Simulation summary

At the DFT (PBEsol) level, W4CoNi in R-3m (at 3 GPa) shows an average volume per atom of 15.3 Å3/atom. At the DFT (PBEsol) level, Ba2CeO6Zr in P4/mmm, tetragonal (uniaxial strain ∥ [110]: +2.4%) shows an average volume per atom of 16.2 Å3/atom.